1. InAlN2 (R-3m), +3.38% shear strain between [1-100] and [0001]: PBEsol Voigt–Reuss–Hill shear modulus 134.2 GPa, VRH Young's modulus 333.0 GPa, elastic strain energy 4.494 meV/atom, tangential stress 4.096 GPa, Voigt-Reuss-Hill Poisson ratio ν_VRH 0.241
2. antifluorite K2Te, uniaxial strain ∥ [001]: -1%: WC (remark: doubtful) hole effective mass (harmonic mean over directions) 2.401 m0
3. KNa3H4 (Pm-3m): PET-OMAD-S (machine-learned potential) volume 16.2 Å³ per atom
4. hcp Cd: PBEsol (remark: without LO-TO splitting) maximum zone-center phonon frequency (no LO-TO splitting) 104 cm⁻¹